DFT results

Q: What does r2SCAN+U give for CsF6InNi [Imma, orthorhombic]?
A: The electron band mass is 0.61 m₀.

Q: What does r²SCAN give for CoH6K2Na [Fm-3m, cubic]?
A: The electron band mass is 0.73 m₀.

Task: estimate the r2SCAN+rVV10 result for Ba4I2NP [P2/m, monoclinic].
Answer: electron band mass 0.52 m₀

Q: What does r²SCAN give for CaIrO6Zr [P-31c, trigonal]?
A: The electron band mass is 5.40 m₀.